LAK predicts that CdPb2SeTe2 (I-4m2) (remark: doubtful: it includes the strain energy of another functional's geometry) has a formation energy from the elements of -0.47 eV per atom.

HSE06 predicts that wurtzite CdO (input structure: wurtzite (B4)) (remark: doubtful: it includes the strain energy of another functional's geometry) has a formation energy from the elements of -1.03 eV per atom. In experiments on CdO (monteponite, Fm-3m), the formation enthalpy is -258.2 kJ/mol.